Simulation summary

[r2SCAN] ThCo₂Ge₂ in P4/nmm, alternating spin-up and spin-down (100) planes: calculated E_gap = 0.00 eV
[PET-OMAD-S (machine-learned potential)] TaTiN₂ in P-6m2: modulus of rigidity (Hill average) = 176.4 GPa, aggregate Young's modulus Y (VRH) = 436.8 GPa, elastic constant C11 = 517.1 GPa, elastic constant C12 = 137.1 GPa, elastic constant C13 = 135.5 GPa, elastic constant C33 = 663.8 GPa
[mBJ] delafossite AgTaN₂: CBM effective mass = 0.46 mₑ
[HSE06] HgZnSSe in P3m1, biaxially strained by +1.6% in the (0001) plane, cell otherwise fixed: calculated smallest valence-to-conduction band gap at the same k-point = 0.783 eV
[PBE] Ti3TaCo12 in R-3m (remark: doubtful: it includes the strain energy of another functional's geometry): formation enthalpy = -0.18 eV atom⁻¹
[EAM (force field)] AgCuAl in P3m1, +4.5% shear strain between [1-100] and [11-20]: energy difference ΔE with respect to the unstrained lattice = 4.136 meV per atom, σ_shear = 1.889 GPa
[PBE] CoIr₂ in P-3m1: cell volume per atom = 13.5 Å³ per atom
[PBEsol] Sr₃Pb₃Nb₄S₁₆ in C2/m, constrained to the Ba₃Pb₃Nb₄S₁₆ lattice: nearest-neighbor distance averaged over all atoms = 2.412 angstrom, d_avg (Sr site to first-shell neighbours) = 3.301 angstrom
[PBE] Ca₂Sb in I4/mmm, constrained to the Ca₂Bi lattice: nearest-neighbor distance averaged over all atoms = 3.268 angstrom, mean distance d_avg of the 9 nearest atoms from the Sb site = 3.407 angstrom
[PET-OMat-S (machine-learned potential)] CrNiTe₂ in R3m: cell volume per atom = 26.0 Å³ per atom
[LDA] CdSnO2 in P4mm: calculated E_gap = 0.56 eV
[PBE+U] EuMoB₃ in P2₁/m: length of lattice vector a = 5.596 angstrom, cell length b = 3.130 angstrom, c lattice constant = 7.090 angstrom, lattice angle β of the conventional cell = 104.7 deg
[HSE06@PBE] beta-Si₃N₄, at p = 10 GPa: calculated smallest valence-to-conduction band gap at the same k-point = 6.198 eV; vs experiment: Si3N4 (γ, spinel, Fd-3m) at ambient pressure: band gap 5.05 eV (direct)
[r2SCAN] Hg2PI in P3m1, on the lattice of Cd2PI: density of electronic states g(E) within roughly 0.2 eV on either side of the Fermi level = 0.036 states/eV per atom
[PET-OMAD-S (machine-learned potential)] ZnSiPAs in I2₁2₁2₁: cell volume per atom = 20.0 Å³ per atom
[PET-OMat-S (machine-learned potential)] CaGa2As2 in R-3m: cell volume per atom = 23.7 Å³ per atom